Calculations on the etch step (*O)2Si(OH)2 + H2O(g) → (*O)Si(OH)3 + *OH (H2O breaking the Si-O back bond, with a neighbouring group of the surface as the proton's relay; once the site has reacted with 1 H2O) on amorphous SiO₂ surface with a coverage of 4.1 OH/nm² (Si site with initial Si-O bond lengths of 1.61, 1.63, 1.63 and 1.63 Å, cleavage of the 1.63 Å bond, 1.45 nm² surface cell) with r2SCAN+rVV10 (remark: one patch of a glass that a learned potential made; one site of one small amorphous model; the surface is metastable, as it has a lower form) yield a shift in the cell's outward dipole moment in the adsorbed-product state, referenced to the surface before the step of 0.07 e Å.